First-principles data

Formula  Symmetry  expt.  Functional  Calculated E_g [eV]
ordered Hg₀.₂₅Zn₀.₇₅O  Pmn2₁  -  HSE06  1.27
In₁₄CuSr₈PSe₁₆S₁₆  Pm  -  HSEsol  1.82
CO₂P₂F₁₀  R-3m  -  r²SCAN+rVV10  7.76
CdCa₂S₃  P-3m1  -  DD-r²SCANH with spin-orbit coupling  4.34
InSiTe₃  R-3  -  HSE06+D3  1.18
Ba₃SiO₆  C2/c  -  HSE06  5.51
Ni₂Sr₂BN₃  P4/mmm  -  r2SCAN  0.00
ordered Cd₀.₄Zn₀.₆O  Pna2₁  Cd0.4Zn0.6O (alloy, wurtzite, P63mc): optical gap 2.95 eV (direct, electrodeposited polycrystalline film, optical transmission)  HSE06  1.76
Pd2Cd3  C2/m  -  r²SCAN+rVV10  0.00
Ir₂CuKS₄  R3m  -  HSE06  1.62
Cr₄Al₂O₉  P-3c1  -  HSE06  4.78
Np₂Te₃  Pnma  -  HSE06  0.58
AlAg₃Sb₂S₆  R-3  -  HSE06  1.98
Mn₁₇O₃₂As₆  P-1  -  r²SCAN+U  1.76
KBaZrTaO6  P4/nmm  -  HSE06  4.21
W₃CaLi₄O₁₂  P2/c  -  r2SCAN  4.02
GaZn₂CuTe₄  I-4  -  HSE06  1.48
FeBa₃Si₂O₈  C2/m  -  HSE06  4.08
In₄MgPbTe₄I₄  P3m1  -  HSE06  1.51
RbSi₂O₇As  P4₂/m  -  HSE06  5.70
ZnNa₂GeO₄  Pc  -  HSE06  4.56
Mn₃BaKAs₃  P4/nmm  -  HSE06  1.18
CdAgBa₃S₃F₃  C222  -  r2SCAN  2.45
Ga₄As₂O₉  P2/m  -  DD-RSH-CAM with spin-orbit coupling  5.49
Rh15(B6AsO18)(BO3)10  R-3  -  B3LYP  3.05
GeSiO4  Cmmm  -  HSE06  5.29
AlGaNa₂O₄  I-4  -  HSE06  5.28
Ga₄MoZr  C2/m  -  r2SCAN  0.00
AlRh₂Ni₂NaRbSi₃  P4mm  -  r²SCAN+rVV10  0.00
Zr₂LiN₃  P-3m1  -  r²SCANh  2.80
Ga2GeO5  Pbam  -  HSE06  2.93
Bi₁₃O₂₀  I23  -  HSE06  1.51